We ran DFT-HSE06 on the (110) facet of Ag1 Br4 Cs5 [I4/mmm] (slab thickness = 7.2 Å) and found that its calculated smallest valence-to-conduction band gap at the same k-point is 2.551 eV.
When a 2D form of In1 Si1 Te3 [P3̄1m] (1-layer slab) is calculated with PBEsol+D3, the ionisation energy is 5.2 eV.
We ran DFT-r2SCAN on the neutral point defect V_{C} (next to 4 Mo and 2 W) in C3 Mo5 W1 [Cm] (36-atom supercell, referenced to the pure elements) and found that its defect formation energy is 0.5 eV.
When the point defect Si_{B} (site 5 of 5) in kurgantaite SrCaH₂B₅O₁₀Cl (1-in-10 replacement) is calculated with DFT-PBEsol, the energy of substitution is 2.9 eV.